When one Kr atom in silicon oxycarbide (amorphous, 9 at% C, 0 at% H, model formula Si42C10O64) (at one cell's bottleneck, in a ring of 10 Si, 1 C and 9 O atoms, centred 2.31 Å from the nearest atom of the undisturbed glass, closest contact Kr to O 2.62 Å, at the transition state) is calculated with r²SCAN+rVV10 (remark: the glass is a bond-switching model), the Bader charge of Kr is 0.04 e, the largest displacement of an atom of the glass is 0.39 Å and the strain energy of the glass is 0.55 eV.
When an F atom (bonded to Ti; F-Ti 1.77 Å) of intact adsorbed TiF4 on bare CoSi2(111) slab whose topmost trilayer is Si–Co–Si (coverage 0.91 per nm²) is calculated with PBEsol ΔSCF on r²SCAN+rVV10 geometries (remark: its lab check passed, but had no case like this), the core-level F 1s binding energy (from the Fermi level, calibrated to one measured line) is 684.07 eV.
When the Al vacancy on Al/Pt-terminated fluorite PtAl2(110) (ideal cut) is calculated with r2SCAN meta-GGA (remark: not checked against measurements; this ideal face wouldn't be stable in equilibrium), the effective formation energy (against the bulk, stoichiometric crystal at 300 °C) is 1.05 eV.
When gaseous Ga(allyl)Me (name: (allyl)(methyl)gallium) is calculated with ωB97M-V without VV10//ωB97X-D3(BJ), the dipole moment is 0.69 D.
We ran HSE06 ΔSCF on r²SCAN geometries on O_i in monoclinic ZnGaInO4 (space group P2/m) (Ga and Zn ordered in rows, charge -2, atom: O with 1 Ga at 1.87 Å, 3 Zn at 1.97 to 2.19 Å and 1 O at 2.42 Å, part of the defect) (remark: such values missed their lab check) and found that its core-level O 1s binding-energy shift (relative to the mean over O's sites in the perfect crystal) is -2.26 eV.
When a parallel bilayer of MgCl2 on H-MoTe2 in AbA CaB stacking (sites lettered from the bottom, anions in capitals, strained to a common lattice) is calculated with HSE06-D3(BJ) on r²SCAN+rVV10 geometries (remark: not checked against measurements; sensitive to the layer spacing, which this method didn't relax), the energy relative to AbA BcA stacking is 9.54 meV per unit cell.
When monoclinic Rh2BaSi2 (space group P2_1/c) (r2SCAN structure, axes b < c < a) is calculated with HSE06 + Boltzmann transport with a constant mean free path (remark: not checked against measurements), the transverse orbital magnetoresistance Δρ/ρ (averaged over three axes, with field times mean free path at 100 T nm) is 2.0 %, the transverse orbital magnetoresistance Δρ/ρ (averaged over three axes, with field times mean free path at 1000 T nm) is 63 %, the longitudinal orbital magnetoresistance Δρ/ρ (averaged over three axes, with field times mean free path at 100 T nm) is 0.96 % and the longitudinal orbital magnetoresistance Δρ/ρ (averaged over three axes, with field times mean free path at 1000 T nm) is 19 %.
When an In atom (bonded to 5 O; 2.83 Å from the defect) at interstitial H (charge +1; as a hydroxyl; nearest metals Ga at 2.2 Å, Ga at 2.5 Å, Ga at 2.7 Å, In at 2.8 Å and Ga at 3.3 Å) in amorphous In-Ga-Zn oxide (In:Ga:Zn = 2:2:1) is calculated with LAK on r²SCAN geometries (remark: such values missed their lab check, which had only other elements; a learned potential made the glass), the quadrupole coupling C_Q of ¹¹⁵In is 246 MHz.
When Ga on Te's site in free-standing monolayer 2H-MoTe2 is calculated with dielectric-dependent range-separated hybrid r²SCAN (remark: such values missed their lab check), the transition level above valence band (+1/0) is 0.17 eV, the transition level below conduction band (+1/0) is 1.73 eV, the transition level relative to the vacuum level (+1/0) is -5.22 eV, the transition level above valence band (0/-1) is 0.91 eV, the transition level below conduction band (0/-1) is 0.99 eV and the transition level relative to the vacuum level (0/-1) is -4.49 eV.
When MoCl5(ads) → MoCl4(ads) + Cl(ads) on Mo(110) at a CH3 precoverage of 3.6 nm⁻² (1.12 nm² cell) is calculated with harmonic transition-state theory on r²SCAN+rVV10//rev-vdW-DF2 (remark: the same calculation in rev-vdW-DF2 missed its lab check on clean surfaces' barriers; the saddle has no imaginary mode on a rigid slab; the layer rearranges into a higher form than its reference, and a lower one may exist; may be too fast, as any rise to the separated fragments isn't counted), the log10 of the reaction probability per collision from the gas (300 °C, if the layer doesn't block it) is 0.0.
When the gas-phase ligand exchange Ru(EtCp)(dmpd) + AlH3 → RuH(dmpd) + AlH2(EtCp) (dmpd: 2,4-dimethylpentadienyl) is calculated with PW6B95-D3(BJ)//ωB97X-D3(BJ) (remark: not checked against measurements), the reaction enthalpy at 298 K is 205.6 kJ/mol.
When the reaction W(Cp)* → W* + (Cp)* on W(110) is calculated with RPBE//rev-vdW-DF2 (remark: no saddle, and the path may rise further), the energy of the proposed path's top above the adsorbed reactant is 0.87 eV.
We ran ωB97M-V with measured sublimation enthalpies and rev-vdW-DF2's formation energy of the solid on the reaction Co(CH2CHCH2)(CO)3(g) + SiH3CH3(g) → CoSi(s) + C2H4(g) + C2H2(g) + 3 CO(g) + 5/2 H2(g) (remark: this method missed its lab check) and found that its reaction enthalpy at 298 K is 1.68 eV.
We ran r²SCAN with semicore states on an O atom (bonded to 3 In at 2.04 to 2.11 Å) in amorphous In2O3 (a-In2O3) (defect-free, quenched sample 2) (remark: such values missed their lab check; a learned potential made the glass; the sign means little, as η is near 1) and found that its quadrupole coupling C_Q of ¹⁷O is -3.60 MHz.
When atomic F adsorbed on Ir(111) is calculated with detailed balance with unit sticking on RPBE//rev-vdW-DF2 (remark: the same calculation in rev-vdW-DF2 missed its lab check on binding energies), the log10 of the desorption rate constant in s⁻¹ (200 °C) is -19.1, the log10 of the desorption rate constant in s⁻¹ (300 °C) is -13.3 and the log10 of the desorption rate constant in s⁻¹ (400 °C) is -9.2.
We ran DFT (PBEsol) on (0001) cleavage through a layer of substitutional Ru on Co sites in hexagonal Co (space group P6_3/mmc) (4.78 Ru per nm² or 1 per 4 primitive cells of the plane, neutral cell, cut between atomic planes 1.98 Å apart) (remark: not checked against measurements) and found that its change in the rigid work of separation per Ru atom (from the pure crystal's) is -0.04 eV, its peak traction (in rigid separation) is 36.0 GPa and its relative change in the peak traction (from the pure crystal's) is -0.8 %.